First-principles data

When interstitial H (charge +1; 1.0 Å into the amorphous Hf0.5Zr0.5O2 from the SiO2/Hf0.5Zr0.5O2 interface nearest the channel's lower face; nearest its centre are H at 0.0 Å, O at 1.0 Å and Si at 2.2 Å) in a stack of Hf0.5Zr0.5O2/SiO2 on Si(001) is calculated with PBEsol on HSE06 geometries (remark: atoms' shifts narrowly missed their lab check; one small model of the interface), the defect-induced initial-state ΔEB(Zr 3d) for one atom at a distance of 2.8 Å from the defect center is 0.44 eV, the defect-induced initial-state ΔEB(Si 2p) for one atom at a distance of 2.8 Å from the defect center is 0.31 eV, the defect-induced initial-state ΔEB(O 1s) for one atom at a distance of 2.9 Å from the defect center is 0.16 eV, the defect-induced initial-state ΔEB(O 1s) for one atom at a distance of 3.0 Å from the defect center is 0.26 eV, the defect-induced initial-state ΔEB(O 1s) for one atom at a distance of 3.1 Å from the defect center is 0.39 eV and the defect-induced initial-state ΔEB(O 1s) for one atom at a distance of 3.2 Å from the defect center is 0.16 eV.